Compound & Case & Theory & Remark & Result \\
\hline
organosilica glass (SiCOH) with Si:CH3 = 3:2 (model composition Si27C18O45H54) & reaction Si-CH3 + NH3 → Si-NH2 + CH4 of one molecule with one Si-CH3 bond, single typical site prior to adsorption: bond length 1.84 Å, Si to be attacked with 3 O and 1 C neighbors, departing C with 3 H and 1 Si neighbors at 109°, 111° and 113° to the bond & r2SCAN+rVV10 & the glass is a bond-switching model & Bader effective charge of the Si being attacked 3.15 e; Bader charge on the leaving C atom -0.75 e \\
hydrogenated amorphous silicon carbonitride (SiCN:H) with 39% H (modelled as Si36N22C28H54) & reaction Si-H + H2S → Si-SH + H2 of one molecule with one Si-H bond, at one 1.49 Å bond picked for a low transition state, with the attacked Si bonded to 1 H, 2 N and 1 C, and the leaving H to 1 Si, before the molecule comes & r2SCAN+rVV10 & the glass is a bond-switching model & Bader effective charge of the Si being attacked 2.89 e; Bader charge on the leaving H atom -0.69 e \\